- cubic Sn3PbSe4 (Pm-3m): PBE0 (remark: doubtful: it includes the strain energy of another functional's geometry) enthalpy of mixing ΔH_mix from the Fm-3m end members PbSe and SnSe 20.74 meV/atom
- Ni4CuAl5 (P4/m): r2SCAN meta-GGA lattice parameter a 6.473 Å, c lattice constant 2.847 Å